Within HISS, a neutral Ca vacancy in CaInN [P4/nmm] (24-atom cell) is found to have a DOS within ~0.4 eV of EF of 0.118 states/eV per atom. Within vdW-DF2, a neutral Mg-on-Ca antisite defect (Mg_{Ca}) (site 2 of 2) in rhombohedral Ca4MgSe5 [R-3m, rhombohedral] (30-atom cell, from the pure elements) (remark: doubtful: it includes the strain energy of another functional's geometry) is found to have an energy of formation of 1.8 eV.